{"formula": "bare Ir(111)", "case": "surface Ir atom (bonded to 9 Ir, and to Cl of the adsorbate; level with the adsorbate-free surface's top heavy atom; one of 4 alike) beside the adsorbed product of the step TaCl5 → TaCl4* + Cl*, coverage 0.98 per nm²", "xc": "PBEsol ΔSCF on r²SCAN+rVV10 geometries", "remark": "its lab check passed, but had no case like this; the product may have lower forms", "core-level Ir 4f7/2 binding energy (from the Fermi level, calibrated to one measured line) [eV]": 60.46, "core-level Ir 4f7/2 binding-energy shift (relative to the substrate's own line) [eV]": -0.35}